{"formula": "Cs2NaTbCl6", "sg": "Fm-3m", "case": "(110) surface", "xc": "r2SCAN", "CO adsorption energy with the functional used in this calculation [eV]": -0.19}
{"formula": "monoclinic ErNa3Cl6", "sg": "P21/c", "case": "(001) slab", "xc": "r2SCAN+rVV10", "CO adsorption energy with the functional used in this calculation [eV]": -0.36}
{"formula": "rhombohedral ScErCl6", "sg": "R-3", "case": "(01-12) slab", "xc": "r2SCAN+rVV10", "CO adsorption energy with the functional used in this calculation [eV]": -0.74}
{"formula": "rhombohedral Ho2Cs3Cl9", "sg": "R-3c", "case": "(01-12) slab", "xc": "r2SCAN+rVV10", "CO adsorption energy with the functional used in this calculation [eV]": -0.20}